Simulation summary

Task: estimate the HSE06 hybrid DFT result for AgBiCdSe3 [C2/m].
Answer: calculated direct gap E_g^dir 1.36 eV